Computed values

PBEsol predicts that ErCoAgB2 (space group I-4m2) has a ρ_calc of 9.736 g/cm^3, an average nearest-neighbor distance ⟨d_NN⟩ of 2.169 Å, a cell length a of 3.656 Å, a unit cell dimension c of 9.076 Å and an avg. NN distance at the Ag site (4 neighbors) of 2.295 Å.

PBEsol predicts that Rb6MnO4 (space group P6_3mc, No. 186) (remark: not the ground state) has a ρ_calc of 4.423 g/cm^3, an average nearest-neighbor distance ⟨d_NN⟩ of 2.415 Å, a cell length a of 8.970 Å, a unit cell dimension c of 6.808 Å and an avg. NN distance at the Rb site (3 neighbors) of 2.869 Å.

PBE predicts that KLaHf2O6 (space group Amm2) (started as Cm) has a ρ_calc of 7.430 g/cm^3, an average nearest-neighbor distance ⟨d_NN⟩ of 2.192 Å, a cell length a of 8.299 Å, a b-axis length of 5.811 Å, a unit cell dimension c of 5.848 Å and a minimum distance from Hf to any other atom of 2.049 Å.

PBE predicts that Heusler LiNi2Sn (-1% biaxial strain in the (110) plane) has a ρ_calc of 7.526 g/cm^3, an average nearest-neighbor distance ⟨d_NN⟩ of 2.572 Å, a minimum first-shell coordination distance d_min of Ni of 2.568 Å, a distance from Ni to its farthest first-shell neighbor of 2.617 Å and a (110) out-of-plane strain of 0.841 %.

LDA predicts that PbFe2SnO6 (space group P4/mmm, No. 123) has a ρ_calc of 8.485 g/cm^3, an average nearest-neighbor distance ⟨d_NN⟩ of 2.013 Å, a cell length a of 3.745 Å, a unit cell dimension c of 7.445 Å and an avg. NN distance at the Fe site (6 neighbors) of 1.871 Å.

PBE predicts that ZrIrSi2 (space group Pmn2_1, No. 31) has a ρ_calc of 9.008 g/cm^3, an average nearest-neighbor distance ⟨d_NN⟩ of 2.554 Å, a cell length a of 4.030 Å, a b-axis length of 5.837 Å, a unit cell dimension c of 5.322 Å and an avg. NN distance at the Zr site (15 neighbors) of 3.086 Å.

PBEsol gives Ni4GeSi3 (space group R3, No. 146) a ρ_calc of 7.045 g/cm^3, an average nearest-neighbor distance ⟨d_NN⟩ of 2.361 Å, a cell length a of 6.363 Å, a unit cell dimension c of 7.899 Å and an avg. NN distance at the Ni site (13 neighbors) of 2.588 Å.

PBEsol gives BaSrZrPbO6 (space group F-43m, No. 216) a ρ_calc of 6.937 g/cm^3, an average nearest-neighbor distance ⟨d_NN⟩ of 2.251 Å, a cell length a of 8.401 Å and an avg. NN distance at the Pb site (6 neighbors) of 2.139 Å.

PBE+D3(BJ) predicts that WSe3 (space group P6/mmm, No. 191) has a ρ_calc of 5.464 g/cm^3, an average nearest-neighbor distance ⟨d_NN⟩ of 2.459 Å, a cell length a of 9.514 Å, a unit cell dimension c of 4.893 Å and a minimum distance from W to any other atom of 2.447 Å.

PBEsol gives Mn2SeTe (space group R3m, No. 160) (spins alternating (10-10) planes) a ρ_calc of 5.178 g/cm^3 and an average nearest-neighbor distance ⟨d_NN⟩ of 2.499 Å.

PBE gives Al4B3P7 (space group Cm, No. 8) a ρ_calc of 2.563 g/cm^3, an average nearest-neighbor distance ⟨d_NN⟩ of 2.115 Å, a cell length a of 15.92 Å, a b-axis length of 3.553 Å, a unit cell dimension c of 8.857 Å and a β (conventional cell) of 112.5 deg.

r2SCAN predicts that SrCaSn2O6 (space group Pmma, No. 51) (Pmma order with 33% unlike pairs) has a ρ_calc of 5.898 g/cm^3, an average nearest-neighbor distance ⟨d_NN⟩ of 2.127 Å, a cell length a of 5.689 Å, a b-axis length of 7.999 Å and a unit cell dimension c of 5.705 Å.

rev-vdW-DF2 gives WMo3Se8 (space group P-6m2, No. 187) a ρ_calc of 7.440 g/cm^3, an average nearest-neighbor distance ⟨d_NN⟩ of 2.541 Å, a cell length a of 3.303 Å, a unit cell dimension c of 26.07 Å and an avg. NN distance at the Se site (3 neighbors) of 2.541 Å.

PBEsol predicts that antifluorite Be2C (+0.8% biaxial strain in the (110) plane) has a ρ_calc of 2.447 g/cm^3, an average nearest-neighbor distance ⟨d_NN⟩ of 1.871 Å, a minimum first-shell coordination distance d_min of Be of 1.871 Å, a distance from Be to its farthest first-shell neighbor of 1.884 Å and a (110) out-of-plane strain of -0.166 %. In the lab, unstrained Be2C (Fm-3m) shows a density of 2.4 g/cm³.

PBE gives SnC (space group P3m1, No. 156) a ρ_calc of 6.601 g/cm^3, an average nearest-neighbor distance ⟨d_NN⟩ of 2.201 Å, a cell length a of 3.595 Å, a unit cell dimension c of 14.69 Å and an avg. NN distance at the Sn site (4 neighbors) of 2.202 Å.

PBE gives Ca2ZrSnO6 (space group I4/m, No. 87) a ρ_calc of 4.855 g/cm^3, an average nearest-neighbor distance ⟨d_NN⟩ of 2.150 Å, a cell length a of 5.675 Å, a unit cell dimension c of 8.200 Å and an avg. NN distance at the Sn site (6 neighbors) of 2.068 Å.